Crystal, System, Method, Remark, Electronic energy of reaction [eV], "ΔG_rxn (200 °C, each gas at 1 bar) [eV]", "ΔG_rxn (300 °C, each gas at 1 bar) [eV]", "ΔG_rxn (400 °C, each gas at 1 bar) [eV]"
reaction Mo(PhEt)2(g) + 16 H2O(g) → Mo(s) + 16 CO(g) + 26 H2(g), PhEt: ethylbenzene, RPBE//rev-vdW-DF2, "this method missed its lab check, putting depositions too far uphill", 24.69, 3.21, -0.10, -3.47
reaction Rh(CH2CHCH2)(CO)2(g) + 3/2 HCOOH(g) → Rh(s) + 3/2 CO2(g) + 3/2 C2H2(g) + 2 CO(g) + 5/2 H2(g), -, optB88-vdW//rev-vdW-DF2, "this method missed its lab check, putting depositions too far uphill", 4.42, 0.64, 0.00, -0.65
reaction Ta((CH3)3CN)(N(CH3)2)3(g) + 6 Al(C2H5)3(g) → Al3Ta(s) + 3 Al(N(CH3)2)(C2H5)2(g) + (CH3)3CNH2(g) + 12 C2H4(g) + 5 H2(g), -, r²SCAN+rVV10//rev-vdW-DF2, "this method missed its lab check, putting depositions too far uphill", 9.83, -0.14, -1.92, -3.68
the reaction RuH2(PF3)4(g) + 1/2 O2(g) → Ru(s) + 4 PF3(g) + H2O(g), -, r²SCAN+rVV10//rev-vdW-DF2, "this method missed its lab check, putting depositions too far uphill", 0.70, -2.03, -2.58, -3.11
net deposition reaction MoCl₅ (g) + 13⁄4 SiH₄ (g) -> MoSi₂ (s) + 5⁄4 SiCl₄ (g) + 13⁄2 H₂ (g), -, optB88-vdW//rev-vdW-DF2, "this method missed its lab check, putting depositions too far uphill", -4.42, -6.08, -6.38, -6.70
reaction Cu(P(CH3)3)Cp(g) + 3 AlH3(N(CH3)3)(g) → CuAl2(s) + AlCp(g) + 3 N(CH3)3(g) + P(CH3)3(g) + 9/2 H2(g), -, RPBE//rev-vdW-DF2, "this method missed its lab check, putting depositions too far uphill", -0.73, -4.14, -4.79, -5.45
the reaction Pt(CH3)3Cp(g) + 1/3 Si3H8(g) → PtSi(s) + CpH(g) + 3/2 C2H4(g) + 7/3 H2(g), -, optB88-vdW//rev-vdW-DF2, "this method missed its lab check, putting depositions too far uphill", -1.28, -3.57, -3.98, -4.38
reaction 3 MoH2Cp2(g) + 2 Si2Cl6(g) → Mo3Si(s) + 3 SiCl4(g) + 6 CpH(g), -, rev-vdW-DF2, "this method missed its lab check, putting depositions too far uphill", -0.79, -3.70, -4.33, -4.94
reaction IrCp(CO)2(g) + 23/2 N2O(g) → Ir(s) + 5 CO2(g) + 2 CO(g) + H2(g) + 23/2 N2(g) + 3/2 H2O(g), -, RPBE//rev-vdW-DF2, "this method missed its lab check, putting depositions too far uphill", -26.85, -33.49, -34.71, -35.95
reaction NbH3Cp2(g) + Si2Cl6(g) + 5/2 H2(g) → NbSi2(s) + 2 CpH(g) + 6 HCl(g), -, optB88-vdW//rev-vdW-DF2, "this method missed its lab check, putting depositions too far uphill", 4.47, 1.94, 1.40, 0.88
overall reaction TiBr₄ (g) + 2SiCl₄ (g) + 6H₂ (g) → TiSi₂ (s) + 4HBr (g) + 8HCl (g), -, RPBE//rev-vdW-DF2, "this method missed its lab check, putting depositions too far uphill", 8.69, 6.36, 5.88, 5.40